| compound | symmetry | system | method | result |
|---|---|---|---|---|
| Al₂PtW | P4/mmm | - | r2SCAN | ρλ figure of merit for basal-plane transport 10.08 10⁻¹⁶ Ω m²; bulk resistivity × MFP, c direction 7.434 10⁻¹⁶ Ω m² |
| TiHf₂Mg | P4/mmm | - | r²SCAN-L | density of states within about 0.2 eV of the Fermi energy 0.974 states/eV per atom; average electron speed at the Fermi level 2.636 10⁵ m/s |
| LaCuAl3 | I4mm | - | r2SCAN | density of states within about 0.2 eV of the Fermi energy 0.266 states/eV per atom; ħω_p (directional average) 4.321 eV; in-plane Drude plasma frequency 4.554 eV; ωp ∥ c 3.812 eV; (ρλ)_avg over directions 20.54 10⁻¹⁶ Ω m²; ρλ figure of merit for basal-plane transport 18.85 10⁻¹⁶ Ω m² |
| Ga₈NP₇ | P-4m2 | with the lattice vectors of Al₈NP₇ | r2SCAN | calculated bandgap 0.97 eV |